Crystal & Space group & Theory & Average DOS within approximately ±0.4 eV of the Fermi level [states/eV per atom] \\
\hline
Si2CGe & Cmm2 & r2SCAN & 0.044 \\